DFT results

Compound; Method; Result
Fm-3m Co2FeAl(111) on Fddd RuAl2(001); r²SCAN+rVV10; "shortest distance across 2.23 Å; interface dipole -0.52 eV"
tetragonal Nb3B2(100)/rhombohedral LaCuO2(01-12) stack; r²SCAN+rVV10; "shortest distance across 2.14 Å; interface dipole 1.49 eV"
I-42m Cu2CdSnTe4(101) on R-3c InF3(01-12); r²SCAN+rVV10; "shortest distance across 2.07 Å; interface dipole -1.30 eV"
rhombohedral Bi(0001)/anti-K2NiF4-type Ca4P2O(101) stack; r²SCAN+rVV10; "shortest distance across 2.85 Å; interface dipole 1.69 eV"
delafossite PtCoO2(0001)/monoclinic Ta2O5(100) stack; r²SCAN+rVV10; "shortest distance across 2.00 Å; interface dipole -0.82 eV"
pyrite CoS2(100)/tetragonal Sr2ZnN2(001) stack; r²SCAN+rVV10; "shortest distance across 3.09 Å; interface dipole 2.81 eV"
face-centered cubic Pt(111)/hexagonal BN(0001) stack; r²SCAN+rVV10; "shortest distance across 3.18 Å; interface dipole 0.97 eV"
trigonal Sb2Te(0001)/body-centered cubic Ra(110) stack; r²SCAN+rVV10; "shortest distance across 3.38 Å; contact potential 1.92 eV"
MgCu2-type YPt2(110)/pyrochlore Gd2Sn2O7(110) stack; r²SCAN+rVV10; "shortest distance across 2.13 Å; interface dipole -0.31 eV"
P63/mmc AuSn(0001) on F-43m AlP(110); r²SCAN+rVV10; "shortest distance across 2.41 Å; interface dipole -0.57 eV"
hexagonal NbN(10-11)/orthorhombic GeS(100) stack; r²SCAN+rVV10; "shortest distance across 2.37 Å; interface dipole 0.04 eV"
CsCl-type PrMg(110)/cubic GaAs(110) stack; r²SCAN+rVV10; "shortest distance across 2.79 Å; interface dipole -0.96 eV"
I4/mcm Ta2Ni(211) on F-43m SiC(110); r²SCAN+rVV10; "shortest distance across 1.98 Å; interface dipole -0.37 eV"
trigonal Se(10-10)/cubic C(111) stack; r²SCAN+rVV10; shortest distance across 2.01 Å
trigonal Sb2Te(0001)/orthorhombic LaBO3(011) stack; r²SCAN+rVV10; "shortest distance across 3.07 Å; interface dipole 0.46 eV"
body-centered cubic Mo(110)/hexagonal KSnAs(10-10) stack; r²SCAN+rVV10; "shortest distance across 2.48 Å; interface dipole 1.75 eV"